Computed values

- InGaZnO4 in a low-density amorphous state at 4.75 g/cm³, O atom (bonded to 1 In and 2 Ga; 3.62 Å from the defect) at an O vacancy (charge 0; the missing O was bonded to 3 In; nearest metals In at 1.7 Å, In at 1.9 Å, In at 2.0 Å, Zn at 3.1 Å and Zn at 3.4 Å): r2SCAN meta-GGA (remark: not checked against measurements; a learned potential made the glass; with the core hole its sign may differ) O 1s XPS binding energy shift (initial-state approximation) referenced to the mean of all O sites in the defect-free film -0.32 eV, O 1s binding energy shift without final-state effects, relative to the same atom in the absence of the defect -0.27 eV